First-principles data

wurtzite GaN [P63mc], Mn on Ga's site next to P on N's site, charge +1, Cs but nearly C3v symmetry
functional: PBEsol at r²SCAN's lattice
phosphorus–manganese bond distance in the defect center: 2.160 angstrom